{"compound": "plumbic oxide", "space_group": "Pnma, no. 62", "method": "optB88-vdW", "remark": "doubtful: the average over energy may be far from the value at the Fermi level itself, and can even change the other way", "density of states within about 0.4 eV of the Fermi level [states/eV per atom]": 0.573}
{"compound": "Pt6Cu5Al", "space_group": "C2/m, no. 12", "method": "r²SCAN", "density of states within about 0.4 eV of the Fermi level [states/eV per atom]": 0.570}
{"compound": "Hf3InN", "space_group": "Cmcm", "method": "GGA-PBEsol", "density of states within about 0.4 eV of the Fermi level [states/eV per atom]": 0.499}
{"compound": "rhombohedral molybdenum diboride", "system": "Pb_Mo, on 1 of 8 sublattice sites", "method": "r²SCAN", "density of states within about 0.4 eV of the Fermi level [states/eV per atom]": 0.274}
{"compound": "Ag5Cu3", "space_group": "Cm", "system": "neutral Ag vacancy (site 2 of 4), 32-atom cell", "method": "DFT-LDA", "density of states within about 0.4 eV of the Fermi level [states/eV per atom]": 0.287}
{"compound": "LaZnGa3", "space_group": "I4mm", "system": "Ge substituting for Ga (5-fold site), 1 in 15", "method": "HSE", "density of states within about 0.4 eV of the Fermi level [states/eV per atom]": 0.228}
{"compound": "TiCo7Al8", "space_group": "Cmmm, no. 65", "system": "pair arrangement: intermediate", "method": "r2SCAN+rVV10", "remark": "doubtful", "density of states within about 0.4 eV of the Fermi level [states/eV per atom]": 0.373, "spin polarisation near the Fermi level [%]": 33.85, "net spin moment of the cell [μB]": 5.616, "largest spin moment on one atom [μB]": 0.968}
{"compound": "WMo2Ge3Si3", "space_group": "Cm, no. 8", "system": "neutral V_Ge (next to 3 Mo, 5 Si and 2 W), 27 atoms per supercell", "method": "GGA-PBEsol", "density of states within about 0.4 eV of the Fermi level [states/eV per atom]": 0.384}
{"compound": "MgAu6Ag", "space_group": "P-6m2, no. 187", "system": "Li_Au (site 2 of 2), on 1 of 18 sublattice sites", "method": "MS2", "density of states within about 0.4 eV of the Fermi level [states/eV per atom]": 0.294}
{"compound": "TaW4N5", "space_group": "P-6m2, no. 187", "system": "O_N (site 1 of 3), on 1 of 20 sublattice sites", "method": "GGA-PBEsol", "density of states within about 0.4 eV of the Fermi level [states/eV per atom]": 0.437}
{"compound": "ScTiCu4GaAl", "space_group": "P4/mmm, no. 123", "system": "neutral V_Al, 32 atoms per supercell", "method": "r²SCAN", "density of states within about 0.4 eV of the Fermi level [states/eV per atom]": 0.363}
{"compound": "Cr12Fe2Ru", "space_group": "I4/m", "method": "r²SCAN", "density of states within about 0.4 eV of the Fermi level [states/eV per atom]": 0.870, "spin polarisation near the Fermi level [%]": 12.03, "largest spin moment on one atom [μB]": 2.533, "energy of mixing from Cr4Ru and Cr4Fe in the I4/m structure [meV/atom]": -4.557}